First-principles data

LiNb₃O₈ (lithium triniobate) (#14); HSE06 (remark: doubtful: it includes the strain energy of another functional's geometry); formation energy -2.78 eV per atom
Al₂Ir₂La (#139); SOGGA; density of states within about 0.2 eV of the Fermi level 0.505 states/eV per atom